formula  case  theory  remark  C_Q(¹⁷O) [MHz]
amorphous form of InGaZnO4  O atom (bonded to 3 In and 1 Zn; 2.81 Å from the defect) at an O vacancy holding two H (charge 0; as two H on metals; the missing O was bonded to 3 In and 1 Zn; nearest metals In at 1.8 Å, Zn at 2.0 Å, In at 2.2 Å, In at 2.6 Å and Ga at 3.5 Å)  LAK on r2SCAN geometries  such values missed their lab check; a learned potential made the glass; includes a lasting rearrangement of the glass; the sign means little, as η is near 1  -2.14